DFT results

Q: What does r2SCAN+rVV10 give for Cs3LiPa2Se6 (cesium lithium protactinium selenide) (C2/m)?
A: The computed band-gap energy is 0.79 eV.

Q: What does r2SCAN give for intermetallic Nb2VFe3 (P63/mmc)?
A: The stiffness coefficient c11 is 334 GPa, the stiffness coefficient c12 is 134 GPa, the stiffness coefficient c13 is 107 GPa, the stiffness coefficient c33 is 329 GPa and the stiffness coefficient c44 is 75.6 GPa.

Q: What does r2SCAN give for Rh2Pt9Cu (P4/mmm)?
A: The ρλ product along the least favorable axis is 11.2 ×10⁻¹⁶ Ω m².

Q: What does r2SCAN+U give for Li2CrV3O8 (C2/c)?
A: The mean net atomic charge of Li from Bader analysis is 0.90 e, the mean net atomic charge of Cr from Bader analysis is 1.84 e, the mean net atomic charge of V from Bader analysis is 2.11 e and the mean net atomic charge of O from Bader analysis is -1.25 e.

Q: What does r2SCAN + SOC give for silver hexathiohypodiphosphate (Ag2PS3) (P21/c)?
A: The valence-band spin splitting is 0.00 meV, the valence-band spin-splitting coefficient α is 0.00 eV Å, the spin splitting of the conduction band is 0.00 meV and the spin-splitting coefficient α for conduction electrons is 0.00 eV Å.

Task: estimate the r2SCAN+rVV10 result for C2H9N4O4P (Cc).
Answer: me* 4.90 m₀

Q: What does r2SCAN give for LaNiSi (lanthanum nickel silicide) (I41md)?
A: The bare intraband plasma frequency ħω_p is 2.73 eV, the minimum Drude plasma frequency over polarization directions is 2.27 eV, the lowest-energy plasmon is 13.83 eV, the localized surface plasmon resonance quality factor −ε1/ε2 at 633 nm is 0.20, the solar absorptivity of the opaque material is 45 % and the VLT (10 nm film) is 33 %.

Task: estimate the r2SCAN+rVV10 result for Y6ZnTe3S2 (C2/m).
Answer: Fermi-level density of states g(EF) in the presence of SOC 0.36 per eV per atom

Q: What does r2SCAN give for Chevrel phase NpMo6Se8?
A: The average volume per atom is 20.9 Å3/atom.

Q: What does r2SCAN give for the 119Sn nuclear gamma resonance (NGR) spectrum of EuSnF7 (europium tin fluoride) (P21)?
A: The chemical isomer shift of tin relative to SnO2 or CaSnO3 is -0.38 mm/s, the quadrupole splitting ΔEQ of Sn is 0.19 mm/s, the electric field gradient (EFG) Vzz at tin nuclei is -2.04 ×10²¹ V/m² and the electric field gradient asymmetry η at the tin nucleus is 0.86.

Q: What does r2SCAN+rVV10 shifted to the HSE06 gap give for digallium pentatelluride (Ga2Te5) (Cmc21)?
A: The static refractive index n(0) is 3.68, the optical dielectric constant is 13.5, the optical constant n at 589 nm is 4.53, the Δn (long-wavelength limit) is 0.858, the Δn at 589 nm is 1.405 and the energy at which direct absorption first reaches 1 per micrometre is 1.35 eV.

Q: What does r2SCAN give for La5Ga2Sb (lanthanum gallium antimonide) (I4/mcm)?
A: The magnetic moment is 0.04 μB per atom.